Computed values

Se in place of Si at the interface of TiN(001) on Si(001), 1.35×10¹⁴ per cm² by HSE (remark: a lone dopant may differ; an idealized interface; the same calculation in r2SCAN failed its lab check) -> E(Si site, interior of Si) − E(main interface site) 3.16 eV, ΔE (substituting for Si in Si atomic layer 3, relative to the main interface site) 1.74 eV, site energy w.r.t. the main interface site (substitutional, 1st Si atomic layer) 0.00 eV
tin replacing germanium or silicon at the interface between the Ge layer and the Si0.25Ge0.75(001) substrate, 1.59×10¹⁴ cm⁻² by r²SCAN (remark: the alloy is an ordered stand-in) -> site energy w.r.t. the main interface site (substitutional, 1st Ge atomic layer) 0.01 eV, solute energy relative to the main interface site (Ge site, second atomic layer on the Ge side) 0.00 eV, E(Ge site, interior of Ge) − E(main interface site) 0.01 eV